A top Al atom (originally bonded to 3 O and 3 F) carrying 1 HCOO (the surface has 1 F fewer) on F-terminated α-Al2O3(0001) (15.3 F/nm²) (surface unit cell of 1.37 nm²) was studied in r2SCAN+rVV10, where its Bader charge of the Al atom equals 2.61 e, its total Bader charge of the ligands equals -0.85 e, its outward displacement of the Al atom equals 0.03 Å, its length of the Al atom's shortest bond to the surface equals 1.76 Å and its number of the Al atom's remaining bonds to the surface equals 5.